First-principles data

TaFeNiAl (space group F4̄3m)
functional: r²SCAN
shortest Fe–Al distance: 2.58 Å
shortest Ta–Fe distance: 2.58 Å
shortest Ta–Ni distance: 2.58 Å

ZrTi2Te (space group Cmcm)
functional: r²SCAN
closest Ti–Ti contact distance: 2.82 Å
shortest Ti–Te distance: 2.85 Å
shortest Zr–Te distance: 2.92 Å

Sc4Rh7P6 (space group Im-3m)
functional: r²SCAN
shortest Rh–P distance: 2.45 Å
shortest Sc–Rh distance: 2.80 Å

Na₂SmSbS₄ (space group P2/m)
functional: r²SCAN
shortest Sb–S distance: 2.76 Å
shortest Sm–S distance: 2.80 Å
shortest Na–S distance: 2.91 Å

LiAgInF₆ (space group P4₂nm)
functional: r²SCAN
shortest Li–F distance: 1.98 Å
shortest In–F distance: 2.05 Å
shortest Ag–F distance: 2.08 Å

RbInS₂ (space group I4/mcm)
functional: r2SCAN+rVV10
shortest In–S distance: 2.50 Å
closest Rb–Rb contact distance: 3.38 Å

La₂NiPt₃Zn₄ (space group P4̄m2)
functional: r²SCAN
shortest Ni–Zn distance: 2.47 Å
shortest Pt–Zn distance: 2.47 Å
shortest La–Pt distance: 3.20 Å

Zr₂RhAl₃ (space group P6₃/mmc)
functional: r²SCAN
shortest Rh–Al distance: 2.60 Å
shortest Zr–Al distance: 3.04 Å

CaPdZnAl (space group R3m)
functional: r²SCAN
shortest Pd–Al distance: 2.52 Å
shortest Zn–Al distance: 2.62 Å
shortest Ca–Pd distance: 2.93 Å

ScRhZnGa (space group F-43m)
functional: r²SCAN
shortest Rh–Zn distance: 2.70 Å
shortest Sc–Ga distance: 2.70 Å
shortest Sc–Zn distance: 2.70 Å

Y₂B₆O₁₀(OH)₄·H₂O (space group C2/c)
functional: r2SCAN+rVV10
shortest H–O distance: 0.99 Å
shortest B–O distance: 1.36 Å
shortest Y–O distance: 2.28 Å

VMoPd₄ (space group Pmmm)
functional: r²SCAN
closest Pd–Pd contact distance: 2.69 Å
shortest V–Pd distance: 2.73 Å
shortest Mo–Pd distance: 2.74 Å

EuGaN (space group P4/nmm)
functional: r²SCAN
shortest Ga–N distance: 1.91 Å
shortest Eu–N distance: 2.45 Å

Mn4Pd5Pt (space group C2/m)
functional: r²SCAN
shortest Mn–Pd distance: 2.65 Å
shortest Mn–Pt distance: 2.69 Å
shortest Pd–Pt distance: 2.73 Å

Zr₂TiIr₃ (space group Immm)
functional: r²SCAN
shortest Ti–Ir distance: 2.60 Å
shortest Zr–Ir distance: 2.75 Å

Y8PtSe4S3 (space group R-3m)
functional: r²SCAN
shortest Y–Pt distance: 2.75 Å
shortest Y–S distance: 2.78 Å
shortest Y–Se distance: 2.91 Å

Zr15VO32 (space group P1)
functional: r2SCAN+U
shortest V–O distance: 1.75 Å
shortest Zr–O distance: 2.01 Å

ordered Zr₀.₅Ti₀.₅Ga₃ (space group P4/mmm)
functional: r²SCAN
closest Ga–Ga contact distance: 2.79 Å
shortest Ti–Ga distance: 2.79 Å
shortest Zr–Ga distance: 2.85 Å

ScAu₄ (space group I4/m)
functional: r²SCAN
closest Au–Au contact distance: 2.88 Å
shortest Sc–Au distance: 2.90 Å

FeRh₄Cu (space group P4/mmm)
functional: r²SCAN
shortest Fe–Rh distance: 2.60 Å
shortest Rh–Cu distance: 2.61 Å

Ba₂Sb₂Te (space group I4/mmm)
functional: r2SCAN+rVV10
closest Sb–Sb contact distance: 3.11 Å
shortest Ba–Sb distance: 3.56 Å
shortest Ba–Te distance: 3.65 Å

Na2Cd2Se2S (space group C2/m)
functional: r2SCAN+rVV10
shortest Cd–S distance: 2.49 Å
shortest Cd–Se distance: 2.69 Å
shortest Na–S distance: 2.83 Å

KBeAlH₆ (space group P312)
functional: r²SCAN
shortest Be–H distance: 1.63 Å
shortest Al–H distance: 1.73 Å
shortest K–H distance: 2.51 Å

Pt₄AuZn₁₀ (space group R3̄m)
functional: r²SCAN
shortest Pt–Zn distance: 2.51 Å
shortest Au–Zn distance: 2.60 Å

MgGa₂Te₄ (space group P4̄2m)
functional: r2SCAN+rVV10
shortest Ga–Te distance: 2.65 Å
shortest Mg–Te distance: 2.77 Å

Ca₈IrPd₂ (space group C2/m)
functional: r²SCAN
shortest Ca–Pd distance: 2.91 Å
shortest Ca–Ir distance: 2.97 Å

ordered Hf₁.₅Zr₀.₅Rh (space group P4mm)
functional: r²SCAN
shortest Hf–Rh distance: 2.81 Å
shortest Zr–Rh distance: 2.86 Å

HfTaMn (space group I4mm)
functional: r²SCAN
shortest Ta–Mn distance: 2.62 Å
shortest Hf–Mn distance: 2.76 Å

LaNi₂Rh (space group R3̄m)
functional: r²SCAN
closest Ni–Ni contact distance: 2.53 Å
shortest Ni–Rh distance: 2.53 Å
shortest La–Rh distance: 2.92 Å
shortest La–Ni distance: 2.94 Å

Y₂Ga₆Al (space group P3̄m1)
functional: r²SCAN
closest Ga–Ga contact distance: 2.62 Å
shortest Ga–Al distance: 2.63 Å
shortest Y–Ga distance: 3.11 Å

La₂PtAu (space group P2₁/m)
functional: r²SCAN
shortest La–Pt distance: 3.03 Å
shortest Pt–Au distance: 3.13 Å

Ir2Sn3 (space group P63/mmc)
functional: r²SCAN
shortest Ir–Sn distance: 2.66 Å